Calculated properties

r²SCAN gives the bcc-Mo asymmetric 52.2° Σ75 (3 $\bar{4}$ 0)/(2 $\bar{1}$1 10) grain boundary with C impurities (lowest-energy configuration from the search, coverage 2.69 nm⁻²) (remark: not checked against measurements) a per-solute average segregation energy vs. the ground-state site in bulk Mo, negative if bound of -2.17 eV.